Calculated properties

r2SCAN gives Cd5Pb2Se7 in R3m a calculated lowest direct band-gap energy E_dir of 1.205 eV.

evGW@r2SCAN gives Ag2PbSiO4 in I-4 a calculated lowest direct band-gap energy E_dir of 2.785 eV.

HSE06 gives CaNb2S6 in C2/m, #12 (-1% uniaxial strain along [100]) a calculated lowest direct band-gap energy E_dir of 1.883 eV, a strain energy per atom of 0.450 meV per atom and a σ (uniaxial, tension positive) of -0.492 GPa.

M06-SX gives ordered In1.5Al0.5O3 in Cmc21, #36 a calculated lowest direct band-gap energy E_dir of 2.851 eV.

HSE06 predicts that HfTi7N8O4 in Imm2 (on the lattice of HfZr7N8O4) has a calculated lowest direct band-gap energy E_dir of 1.946 eV.

GW (G0W0 from r2SCAN) gives Cs2LiInCl6 in Fm-3m, #225 (on the lattice of Cs2LiFeCl6) a calculated lowest direct band-gap energy E_dir of 5.678 eV.

TASK gives Al2CS in I-42d, #122 a calculated lowest direct band-gap energy E_dir of 2.594 eV.

PBE0 gives Zn4P6N12S in I-43m, #217 a calculated lowest direct band-gap energy E_dir of 6.718 eV.